DFT results

We ran DFT-r2SCAN on an O atom (bonded to 4 In; 2.97 Å from the defect) at an O vacancy holding one H (charge +1; as H on metal; the missing O was bonded to 4 In; nearest metals In at 2.1 Å, In at 2.1 Å, In at 2.5 Å, In at 2.9 Å and Zn at 3.7 Å) in amorphous mixed oxide of indium, gallium and zinc in the atomic proportions 10:1:1 (remark: such values missed their lab check; a learned potential made the glass) and found that its ¹⁷O QCC (C_Q) is 2.65 MHz and its quadrupolar asymmetry parameter ηQ is 0.88. When an O atom (bonded to 4 In at 2.16 to 2.23 Å) in amorphous indium-gallium oxide (2:1 In:Ga) (no defects, quench #8) is calculated with HSE06 on r²SCAN geometries (remark: such values missed their lab check; a learned potential made the glass), the ¹⁷O QCC (C_Q) is -3.85 MHz. When an O atom (bonded to 3 In and 1 Ga at 2.11 to 2.22 Å) in amorphous mixed oxide of indium, gallium and zinc in the atomic proportions 3:2:1 (no defects, quench #3) is calculated with HSE06 on r²SCAN geometries (remark: such values missed their lab check; a learned potential made the glass), the ¹⁷O QCC (C_Q) is 2.09 MHz. When an O atom (bonded to 3 Ga; 3.98 Å from the defect) at interstitial H (charge -1; as a hydroxyl; nearest metals Ga at 2.4 Å, Ga at 2.5 Å, In at 2.6 Å, Ga at 3.0 Å and Ga at 3.1 Å) in amorphous indium-gallium oxide (1:5 In:Ga) is calculated with HSE06 on r²SCAN geometries (remark: such values missed their lab check; a learned potential made the glass; metals trap two of the electrons, and in HSE06 such forms are almost never as stable as charge +1), the ¹⁷O QCC (C_Q) is 5.75 MHz. We ran LAK on r²SCAN geometries on an O atom (bonded to 2 Ga and 1 Zn; 3.47 Å from the defect) at an O vacancy (charge 0; the missing O was bonded to 3 Ga; nearest metals Ga at 1.6 Å, Ga at 1.7 Å, Ga at 2.3 Å, Ga at 3.2 Å and Ga at 3.3 Å) in amorphous gallium-zinc oxide (5:1 Ga:Zn) (remark: such values missed their lab check; a learned potential made the glass; includes a lasting rearrangement of the glass; the sign means little, as η is near 1) and found that its ¹⁷O QCC (C_Q) is -4.10 MHz. We ran LAK on r²SCAN geometries on an O atom (bonded to 2 Ga and 1 Zn; 3.95 Å from the defect) at an O vacancy (charge +2; the missing O was bonded to 2 Ga and 1 Zn; nearest metals Zn at 1.9 Å, Ga at 2.5 Å, Ga at 2.8 Å, Ga at 2.8 Å and Ga at 3.2 Å) in amorphous Ga-Zn oxide (Ga:Zn = 2:1) (remark: such values missed their lab check; a learned potential made the glass) and found that its ¹⁷O QCC (C_Q) is 4.44 MHz. We ran LAK on r²SCAN geometries on an O atom (bonded to 4 In; 3.44 Å from the defect) at interstitial H (charge +1; as a hydroxyl; nearest metals In at 2.3 Å, In at 2.6 Å, In at 2.7 Å, In at 2.9 Å and In at 3.3 Å) in amorphous mixed oxide of indium, gallium and zinc in the atomic proportions 3:1:1 (remark: such values missed their lab check; a learned potential made the glass; includes a lasting rearrangement of the glass) and found that its ¹⁷O QCC (C_Q) is 2.00 MHz. We ran LAK on r²SCAN geometries on an O atom (bonded to 2 In, 1 Ga and 1 Zn; to 1 In, 1 Ga and 1 Zn without the defect; 2.58 Å from the defect) at an O vacancy with two H 2.2 and 4.7 Å away (charge +2; as one H on metal and a hydroxyl; the missing O was bonded to 2 In, 1 Ga and 1 Zn; the metals nearest to the vacant site are Zn at 2.0 Å, Ga at 2.1 Å, In at 2.5 Å, In at 2.9 Å and Ga at 3.2 Å) in amorphous mixed oxide of indium, gallium and zinc in the atomic proportions 1:2:1 (remark: such values missed their lab check; a learned potential made the glass) and found that its ¹⁷O QCC (C_Q) is 1.72 MHz. We ran HSE06 on r²SCAN geometries on an O atom (bonded to 2 Ga and 1 Zn; 3.32 Å from the defect) at an O vacancy (charge 0; the missing O was bonded to 2 Ga and 1 Zn; nearest metals Ga at 1.5 Å, Ga at 1.6 Å, Zn at 2.7 Å, Ga at 3.0 Å and Ga at 3.5 Å) in amorphous mixed oxide of indium, gallium and zinc in the atomic proportions 1:4:1 (remark: such values missed their lab check; a learned potential made the glass) and found that its ¹⁷O QCC (C_Q) is 3.15 MHz. When an O atom (bonded to 1 In, 1 Ga and 1 Zn; 2.57 Å from the defect) at an O vacancy holding one H (charge -1; as H on metal; the missing O was bonded to 2 In and 1 Ga; nearest metals In at 1.9 Å, Ga at 1.9 Å, In at 2.4 Å, Zn at 2.6 Å and Zn at 3.3 Å) in amorphous mixed oxide of indium, gallium and zinc in the atomic proportions 2:1:3 is calculated with LAK on r²SCAN geometries (remark: such values missed their lab check; a learned potential made the glass; it may ionize in a larger cell; metals trap two of the electrons, and in HSE06 such forms are almost never as stable as charge +1), the ¹⁷O QCC (C_Q) is 4.13 MHz. We ran DFT-r2SCAN on an O atom (bonded to 2 Ga and 1 Zn at 1.79 to 1.95 Å) in amorphous mixed oxide of indium, gallium and zinc in the atomic proportions 1:3:6 (no defects, quench #8) (remark: such values missed their lab check; a learned potential made the glass) and found that its ¹⁷O QCC (C_Q) is 3.94 MHz and its quadrupolar asymmetry parameter ηQ is 0.69. We ran LAK on r²SCAN geometries on an O atom (bonded to 3 In and 1 Zn; 3.16 Å from the defect) at an O vacancy holding two H (charge 0; as two H on metals; the missing O was bonded to 1 In and 2 Zn; nearest metals Zn at 2.0 Å, In at 2.1 Å, Zn at 2.3 Å, In at 3.4 Å and In at 3.4 Å) in amorphous indium-zinc oxide (2:1 In:Zn) (remark: such values missed their lab check; a learned potential made the glass) and found that its ¹⁷O QCC (C_Q) is 2.80 MHz.